RPBE//rev-vdW-DF2 gives the reaction Ru(EtCp)(dmpd)* + H* → Ru(EtCp)* + Hdmpd* on Ru(0001) precovered with 5.0 H per nm² (1.59 nm² cell, Hdmpd: 2,4-dimethyl-1,3-pentadiene, dmpd: 2,4-dimethylpentadienyl) (remark: the barrier may be too high, as the path starts above the reactants' lowest state; the search may have missed a lower arrangement of the layer; the barrier may be too low, as DFT didn't follow the whole path; DFT didn't follow the whole path) a transition-state energy relative to the separately adsorbed reactants of 1.65 eV.

optB88-vdW//rev-vdW-DF2 gives the conversion of surface-bound Al(CH$_3$)$_2$ and MoO$_2$Cl$_2$ into surface-bound Al(CH$_3$)$_2$Cl and MoO$_2$Cl on Mo(111) (remark: the same calculation in rev-vdW-DF2 missed its lab check; a lower minimum lies just before the saddle; the top lies below the separated reactants or products) a transition-state energy relative to the separately adsorbed reactants of -0.07 eV.